* Zr$_{2}$MoN$_{3}$ (P$\bar{3}$m1, #164): AM05 (remark: doubtful: it includes the strain energy of another functional's geometry) E$_{f}$ -1.29 eV/atom
* TaNiSi (F-43m): DFT (PBE) E$_{f}$ -0.33 eV/atom
* Ca$_{4}$PSbO (I4mm, #107): DFT (PBE) (remark: doubtful: it includes the strain energy of another functional's geometry) E$_{f}$ -1.65 eV/atom
* Fe2Sn (Cmmm): r2SCAN+rVV10 (remark: doubtful: it includes the strain energy of another functional's geometry) E$_{f}$ 0.45 eV/atom
* rock-salt ZnO (Fm-3m), started as C2/c: DFT (PBE) E$_{f}$ -1.27 eV/atom [expt.: ZnO (zincite, P63mc): formation enthalpy = -348.3 kJ/mol, or -1.805 eV/atom (298 K)]
* SnAl$_{2}$SrO$_{6}$ (Imm2, #44): DFT (r2SCAN) (remark: doubtful: it includes the strain energy of another functional's geometry) E$_{f}$ -2.79 eV/atom
* ordered In$_{0.5}$Al$_{0.5}$P$_{0.25}$As$_{0.75}$ (R3m, #160): PET-OMat-S (machine-learned potential) E$_{f}$ -0.34 eV/atom
* PbGe$_{11}$ (P3m1, #156): AM05 (remark: doubtful: it includes the strain energy of another functional's geometry) E$_{f}$ 0.10 eV/atom
* Nb$_{3}$TaCP$_{3}$ (R3m, #160): DFT (PBE) E$_{f}$ -0.60 eV/atom
* BiBa$_{4}$As (Cmcm, #63): WC E$_{f}$ -0.93 eV/atom
* ordered Hf$_{0.5}$Ti$_{0.5}$SeTe (P2/m, #10): DFT (r2SCAN) E$_{f}$ -1.14 eV/atom
* Ni5Zn4Ga (P4/m): DFT (PBEsol) (remark: doubtful: it includes the strain energy of another functional's geometry) E$_{f}$ -0.28 eV/atom